DFT results

YInSe3 in Cm was studied in DD-r2SCANH, where its calculated bandgap equals 1.80 eV. Within DFT (r2SCAN), RuPd3Al4 in Im-3m, No. 229 is found to have a calculated bandgap of 0.00 eV. When unstrained SnS (orthorhombic, Pnma) is measured, the band gap is 1.08 eV (single crystal, 300 K, indirect, optical absorption). Within hybrid DFT (HSE06), alpha-tin monosulfide (under biaxial strain of -3.6% in the (010) plane, other dimensions fixed) is found to have a calculated bandgap of 1.08 eV. La2Ga2TeSe3 in Pm, No. 6 was studied in hybrid DFT (HSE06), where its calculated bandgap equals 0.84 eV. Within hybrid DFT (HSE06), Ba3CdN2O in P4/mmm is found to have a calculated bandgap of 1.19 eV. Within GW (G0W0 from PBE), In3BP4 in Pmm2, No. 25 is found to have a calculated bandgap of 1.02 eV. PbCu2SiSe2Te2 in C2, No. 5 was studied in DFT-PBEsol, where its calculated bandgap equals 0.72 eV. Cd2ZnTe3 in P3m1, No. 156 (+1% (0001) biaxial strain) was studied in DFT-PBEsol, where its calculated bandgap equals 0.66 eV.